Simulation summary

SCAN predicts that RuO2 (space group P42/mnm) has a Ru spin moment of 0.79 μB.

rVV10 gives B2 RuGa a Ru spin moment of 0.00 μB.